DFT results

Task: estimate the optB88-vdW//rev-vdW-DF2 result for dissociation of adsorbed Si₂Cl₆ into 2 adsorbed SiCl₃ on the Si-terminated NbSi₂(101̄2) surface (remark: not checked against measurements).
Answer: ΔE of reaction with adsorbates at infinite separation -1.14 eV

Task: estimate the optB88-vdW//rev-vdW-DF2 result for adsorbed HI + adsorbed O → adsorbed OH + adsorbed I over Rh(111) (remark: not checked against measurements).
Answer: ΔE of reaction with adsorbates at infinite separation -1.67 eV

Q: What does r2SCAN+rVV10 give for the etch step *Ru + *Cl → RuCl(g) (the Ru is an adatom, and takes Cl from the terrace) on Cl-covered Ru(0001) (1.0 Cl atoms per nm² on the terrace) (1.01 nm² slab cell) (remark: not checked against measurements)?
A: The reaction energy to the adsorbed product in its most stable configuration found is 0.06 eV.

Task: estimate the rev-vdW-DF2 result for the elementary step CH₃* → CH₂* + H* on the Si-terminated (011) surface of PtSi (axes b < a < c) (remark: not checked against measurements).
Answer: ΔE of reaction with adsorbates at infinite separation 0.87 eV